Computed values

Q: What does r2SCAN+rVV10 and r2SCAN give for monoclinic Cd2Mg2TeSe3 (space group #5) (remark: signs depend on the cell's orientation)?
A: The piezoelectric coefficient d14 is -4.7 pC/N, the piezoelectric coefficient d16 is 6.8 pC/N, the piezoelectric coefficient d21 is 4.3 pC/N, the piezoelectric coefficient d22 is -0.9 pC/N, the piezoelectric coefficient d23 is -3.2 pC/N and the piezoelectric coefficient d25 is -5.8 pC/N.

Task: estimate the r2SCAN result for tetragonal BeZn3O4 (space group #121) (remark: signs depend on the cell's orientation).
Answer: piezoelectric coefficient d14 -8.5 pC/N and piezoelectric coefficient d36 -7.7 pC/N

Task: estimate the r2SCAN result for tetragonal BeCu2GeS4 (space group #121) (remark: signs depend on the cell's orientation).
Answer: piezoelectric coefficient d14 -1.3 pC/N and piezoelectric coefficient d36 -0.9 pC/N

Task: estimate the r2SCAN+U and HSE06 result for monoclinic Ti2ScO5 (space group #9) (remark: signs depend on the cell's orientation).
Answer: piezoelectric coefficient d31 -1.3 pC/N, piezoelectric coefficient d32 0.6 pC/N, piezoelectric coefficient d33 0.6 pC/N and piezoelectric coefficient d35 -1.0 pC/N